Formula	Symmetry	Case	Functional	Distance from the Li atom to its nearest neighbour, As (charge -1) [Å]	Displacement of the Li atom from the lattice site (charge -1) [Å]
ordered Ga0.875Al0.125As	F-43m	lithium at the gallium position (Li_Ga), site 24g of an ordered alloy, 4 As neighbours, ⟨d⟩ = 2.46 Å	DFT-HSE06	2.40	0.08